crystal & space group & case & method & strain energy [meV per atom] & mean biaxial stress (tension positive) [GPa] \\
\hline
orthorhombic MgAl$_2$O$_4$ & No. 74 & (010) in-plane biaxial strain of +2.4% & rigid-ion Morse (force field) & 14.02 & 10.01 \\